Mg interstitial in a-Ta<sub>4</sub>N<sub>5</sub>, optimized from starting points in the largest free-volume pockets, avg. over sites | r2SCAN (remark: this method missed its lab check; a learned potential made the glass; the glass settled further at some sites; other atoms move most in some hops; single hops understate the barrier to diffusion) | min E<sub>m</sub> (single hop) 1.24 eV | solution energy at the easiest hop's saddle against bulk Mg 0.93 eV
Sn interstitial in a-Ru<sub>37</sub>Ta<sub>37</sub>N<sub>26</sub>, optimized from starting points in the largest free-volume pockets, avg. over sites | r2SCAN (remark: this method missed its lab check; a learned potential made the glass; other atoms move most in some hops; single hops understate the barrier to diffusion) | min E<sub>m</sub> (single hop) 2.33 eV | solution energy at the easiest hop's saddle against bulk Sn 4.22 eV
Cu interstitial in a-ZrB<sub>2</sub>, optimized from starting points in the largest free-volume pockets, avg. over sites | RPBE on r2SCAN geometries (remark: the same calculation in r2SCAN missed its lab check; a learned potential made the glass; single hops understate the barrier to diffusion) | min E<sub>m</sub> (single hop) 1.79 eV | solution energy at the easiest hop's saddle against bulk Cu 1.96 eV
Ge interstitial in a-Ti<sub>42</sub>C<sub>17</sub>N<sub>41</sub>, optimized from starting points in the largest free-volume pockets, avg. over sites | r2SCAN (remark: this method missed its lab check; a learned potential made the glass; single hops understate the barrier to diffusion) | min E<sub>m</sub> (single hop) 1.07 eV | solution energy at the easiest hop's saddle against bulk Ge 2.42 eV